Computed values

| Crystal | Space group | System | Method | Remark | Result | experiment |
|---|---|---|---|---|---|---|
| B3 BeSe | - | Fe-on-Be substitution, 1 in 27 | HSE06 hybrid DFT | doubtful: differences from other cells or methods may come from unequal k-meshes, smearings or other settings | calculated largest spacing between adjacent energy levels near the Fermi level 2.476 eV; calculated energy of the lowest unoccupied state relative to the highest occupied state 2.476 eV | undoped BeSe (F-43m): band gap 4.0 eV |
| V<sub>2</sub>Mg<sub>3</sub>O<sub>8</sub> | Cmce | Co-on-vanadium substitution, 1 in 4 | HSE06 hybrid DFT | - | calculated largest spacing between adjacent energy levels near the Fermi level 2.757 eV; calculated energy of the lowest unoccupied state relative to the highest occupied state 2.757 eV | undoped V2Mg3O8 (Cmce): optical gap 3.85 eV (fundamental absorption boundary, optical absorption) |
| Rb2Sb2SSe3 | P1 | - | TM | - | calculated largest spacing between adjacent energy levels near the Fermi level 1.539 eV; calculated energy of the lowest unoccupied state relative to the highest occupied state 1.539 eV | - |
| Ga<sub>3</sub>BN<sub>3</sub>P | P3m1 | neutral B on the P site, 32-atom cell | CAM-B3LYP | doubtful | calculated largest spacing between adjacent energy levels near the Fermi level 0.422 eV; calculated energy of the lowest unoccupied state relative to the highest occupied state 0.000 eV; net μ<sub>spin</sub> per cell 0.500 μB; maximum site-projected spin moment 0.126 μB | - |